{"compound": "4H-SiC", "space_group": "P63mc", "system": "Zn on C's site, 4H polytype, hexagonal (h) C site, charge -1, 1 unpaired electron, no free-carrier scattering, 1e20 defects/cm³, averaged over directions", "method": "HSE06 (partly with r²SCAN force constants) + T-matrix and Boltzmann transport", "remark": "the same calculation in r2SCAN missed its lab check on dopants that give free carriers; the defect's scattering is probably a little low; leaves out scattering by the defect's spin or reorientation; rough, as its electronic state depends on the k-points", "reduction in lattice thermal conductivity at 300 K [%]": 79, "1/κ_defective − 1/κ_pristine at 300 K [m K/kW]": 7.9}